When AgGaSeTe (I2_12_12_1) (on the lattice of AgAlSeTe) is calculated with DFT-LDA (remark: doubtful: the gap is so narrow that the bands may be crossed or inverted), the calculated minimum direct band gap is 0.128 eV.